First-principles data

[r2SCAN meta-GGA] rhombohedral MnPt2Sn4(0001) surface (space group No. 166), 9.1 Å thin film: nearest-neighbor distance averaged over all atoms = 2.684 Å, vertical distance between the film's topmost and bottommost nuclei = 7.147 Å, minimum distance between any two atoms = 2.608 Å
[r2SCAN meta-GGA] orthorhombic BaPtAl2(001) surface (space group No. 63), 11.0 Å thin film: nearest-neighbor distance averaged over all atoms = 2.726 Å, vertical distance between the film's topmost and bottommost nuclei = 9.528 Å, minimum distance between any two atoms = 2.467 Å
[r2SCAN+D3(BJ)] trigonal TaFeTe2 (space group No. 156), 2D slab, number of layers: 1: nearest-neighbor distance averaged over all atoms = 2.546 Å, thickness t measured between outermost atomic centres = 3.567 Å, unit-cell edge length a = 4.058 Å
[r2SCAN meta-GGA] Rh(001) surface, 5.7 Å thin film: nearest-neighbor distance averaged over all atoms = 2.639 Å, vertical distance between the film's topmost and bottommost nuclei = 3.658 Å, minimum distance between any two atoms = 2.639 Å
[r2SCAN meta-GGA] trigonal Ba2Ag(10-10) surface (space group No. 164), 16.4 Å thin film: nearest-neighbor distance averaged over all atoms = 3.312 Å, vertical distance between the film's topmost and bottommost nuclei = 14.87 Å, minimum distance between any two atoms = 3.284 Å
[r2SCAN meta-GGA] IrBiS (space group Pca21), (100) surface, 9.2 Å film: nearest-neighbor distance averaged over all atoms = 2.429 Å, vertical distance between the film's topmost and bottommost nuclei = 7.930 Å, minimum distance between any two atoms = 2.267 Å
[r2SCAN meta-GGA] triclinic CuClI(100) surface (space group No. 2), 12.1 Å thin film: nearest-neighbor distance averaged over all atoms = 2.351 Å, vertical distance between the film's topmost and bottommost nuclei = 11.22 Å, minimum distance between any two atoms = 2.220 Å
[DFT (PBEsol)] tetragonal CrMn2Si(110) surface (space group No. 123), 7.9 Å thin film (remark: doubtful): nearest-neighbor distance averaged over all atoms = 2.367 Å, vertical distance between the film's topmost and bottommost nuclei = 6.361 Å, minimum distance between any two atoms = 2.337 Å
[r2SCAN meta-GGA] orthorhombic LaZnAl(100) surface (space group No. 44), 6.9 Å thin film: nearest-neighbor distance averaged over all atoms = 2.823 Å, vertical distance between the film's topmost and bottommost nuclei = 4.941 Å, minimum distance between any two atoms = 2.602 Å
[r2SCAN meta-GGA] tetragonal PtSe(110) surface (space group No. 84), 11.9 Å thin film: nearest-neighbor distance averaged over all atoms = 2.421 Å, vertical distance between the film's topmost and bottommost nuclei = 11.09 Å, minimum distance between any two atoms = 2.390 Å
[r2SCAN meta-GGA] tetragonal BaPt2Ga2(100) surface (space group No. 129), 8.9 Å thin film: nearest-neighbor distance averaged over all atoms = 2.657 Å, vertical distance between the film's topmost and bottommost nuclei = 7.003 Å, minimum distance between any two atoms = 2.479 Å
[r2SCAN meta-GGA] NiAuIn2 (space group P-3m1), (10-10) surface, 10.8 Å film: nearest-neighbor distance averaged over all atoms = 2.591 Å, vertical distance between the film's topmost and bottommost nuclei = 9.208 Å, minimum distance between any two atoms = 2.556 Å
[r2SCAN+D3(BJ)] monoclinic TaPt2S3Se3 (space group No. 8), 2D slab, number of layers: 1: nearest-neighbor distance averaged over all atoms = 2.412 Å, thickness t measured between outermost atomic centres = 3.099 Å, unit-cell edge length a = 3.537 Å, unit-cell edge length b = 18.23 Å
[DFT (PBEsol)] Co2PdNi5 (space group R3m), (11-20) surface, 5.0 Å film: nearest-neighbor distance averaged over all atoms = 2.372 Å, vertical distance between the film's topmost and bottommost nuclei = 4.248 Å, minimum distance between any two atoms = 2.320 Å
[r2SCAN meta-GGA] tetragonal NbAuAl(100) surface (space group No. 107), 8.9 Å thin film: nearest-neighbor distance averaged over all atoms = 2.615 Å, vertical distance between the film's topmost and bottommost nuclei = 7.386 Å, minimum distance between any two atoms = 2.554 Å
[r2SCAN meta-GGA] orthorhombic YbNiGa(001) surface (space group No. 62), 3.7 Å thin film: nearest-neighbor distance averaged over all atoms = 2.436 Å, vertical distance between the film's topmost and bottommost nuclei = 2.764 Å, minimum distance between any two atoms = 2.334 Å
[r2SCAN meta-GGA] tetragonal Ta3W5(110) surface (space group No. 123), 4.5 Å thin film: nearest-neighbor distance averaged over all atoms = 2.602 Å, vertical distance between the film's topmost and bottommost nuclei = 2.163 Å, minimum distance between any two atoms = 2.534 Å
[HSE06 hybrid DFT] inverse perovskite Ba3SiO(001) surface, 11.1 Å thin film: nearest-neighbor distance averaged over all atoms = 2.783 Å, vertical distance between the film's topmost and bottommost nuclei = 10.26 Å, minimum distance between any two atoms = 2.499 Å
[r2SCAN meta-GGA] trigonal Hg2Zn2SeTe3(11-20) surface (space group No. 156), 8.7 Å thin film: nearest-neighbor distance averaged over all atoms = 2.614 Å, vertical distance between the film's topmost and bottommost nuclei = 7.549 Å, minimum distance between any two atoms = 2.572 Å
[r2SCAN meta-GGA] rhombohedral Sc4RhPd2Ga(10-10) surface (space group No. 166), 5.3 Å thin film: nearest-neighbor distance averaged over all atoms = 2.653 Å, vertical distance between the film's topmost and bottommost nuclei = 4.207 Å, minimum distance between any two atoms = 2.529 Å
[DFT (PBEsol)] Au9Sn (space group C2/m), (100) surface, 14.0 Å film: nearest-neighbor distance averaged over all atoms = 2.781 Å, vertical distance between the film's topmost and bottommost nuclei = 12.82 Å, minimum distance between any two atoms = 2.712 Å
[r2SCAN meta-GGA] tetragonal TiNbGe(001) surface (space group No. 139), 14.2 Å thin film: nearest-neighbor distance averaged over all atoms = 2.653 Å, vertical distance between the film's topmost and bottommost nuclei = 11.63 Å, minimum distance between any two atoms = 2.620 Å
[DFT (PBEsol)] Fe4ZnGa (space group C2/m), (100) surface, 14.0 Å film: nearest-neighbor distance averaged over all atoms = 2.401 Å, vertical distance between the film's topmost and bottommost nuclei = 12.29 Å, minimum distance between any two atoms = 2.307 Å
[r2SCAN meta-GGA] tetragonal Sc3Ir2Sn(110) surface (space group No. 123), 8.8 Å thin film: nearest-neighbor distance averaged over all atoms = 2.738 Å, vertical distance between the film's topmost and bottommost nuclei = 6.939 Å, minimum distance between any two atoms = 2.616 Å
[r2SCAN meta-GGA] Ti3Ga (space group Pmmn), (100) surface, 9.2 Å film: nearest-neighbor distance averaged over all atoms = 2.690 Å, vertical distance between the film's topmost and bottommost nuclei = 6.938 Å, minimum distance between any two atoms = 2.582 Å
[r2SCAN meta-GGA] hexagonal MoPt5(10-10) surface (space group No. 189), 16.6 Å thin film: nearest-neighbor distance averaged over all atoms = 2.712 Å, vertical distance between the film's topmost and bottommost nuclei = 15.12 Å, minimum distance between any two atoms = 2.635 Å
[DFT (PBEsol)] Zr3Fe2Rh, (110) surface slab, ~9 Å thick ({110} of the parent cubic lattice), outermost Fe replaced by Ni: nearest-neighbor distance averaged over all atoms = 2.615 Å, thickness t measured between outermost atomic centres = 6.925 Å, nearest-neighbor distance between a substituted site and the rest of the film = 2.534 Å
[r2SCAN meta-GGA] hexagonal Zr3Ni4Si2(10-10) surface (space group No. 189), 10.9 Å thin film: nearest-neighbor distance averaged over all atoms = 2.448 Å, vertical distance between the film's topmost and bottommost nuclei = 9.496 Å, minimum distance between any two atoms = 2.385 Å
[r2SCAN meta-GGA] orthorhombic V3W2Mo3(100) surface (space group No. 71), 7.7 Å thin film: nearest-neighbor distance averaged over all atoms = 2.524 Å, vertical distance between the film's topmost and bottommost nuclei = 6.329 Å, minimum distance between any two atoms = 2.340 Å
[r2SCAN meta-GGA] orthorhombic Nb2WTiO8(010) surface (space group No. 65), 10.3 Å thin film: nearest-neighbor distance averaged over all atoms = 1.933 Å, vertical distance between the film's topmost and bottommost nuclei = 9.459 Å, minimum distance between any two atoms = 1.803 Å
[HSE06 hybrid DFT] orthorhombic ZnSnO3(010) surface (space group No. 30), 11.7 Å thin film: nearest-neighbor distance averaged over all atoms = 2.012 Å, vertical distance between the film's topmost and bottommost nuclei = 10.09 Å, minimum distance between any two atoms = 1.932 Å
[r2SCAN meta-GGA] monoclinic Ca2In2Bi3(001) surface (space group No. 12), 10.5 Å thin film: nearest-neighbor distance averaged over all atoms = 3.096 Å, vertical distance between the film's topmost and bottommost nuclei = 8.887 Å, minimum distance between any two atoms = 3.025 Å